According to HSE, wurtzite InSb [#186] (P = 1 GPa) (remark: doubtful: it includes the strain energy of another functional's geometry) has an enthalpy relative to the rocksalt structure of -170.0 meV/atom.
According to r²SCAN, SnS [#186] (P = 1.5 GPa) has an enthalpy relative to the rocksalt structure of 189.4 meV/atom.